Simulation summary

NiPt3 (space group Imm2)
functional: r2SCAN
mean interband ε2 from 800 to 2500 nm: 62

Tl2PbPuSe4 (space group P2/m)
functional: r²SCAN+rVV10
formation energy: -0.95 eV per atom

C22H32S4 (space group P-1, triclinic)
functional: r²SCAN+rVV10
formation energy: -0.07 eV per atom

Sr3Cu4 (space group Cmcm)
functional: r2SCAN
interband ε2 (0.5 eV): 74
interband ε2 (0.75 eV): 62
interband ε2 (1 eV): 40
interband ε2 (1.25 eV): 29
interband ε2 (1.5 eV): 19
interband ε2 (2 eV): 11